RPBE gives the Si vacancy on the Si-terminated (001) surface of C11b MoSi2 (unreconstructed, termination with the lowest surface energy) (remark: the same calculation in r2SCAN missed its lab check on pure metals' adatoms; this ideal face wouldn't be stable in equilibrium; may not be converged with the cell's size) an Ea of diffusion, formation energy included, stoichiometric crystal at 300 °C of 1.39 eV.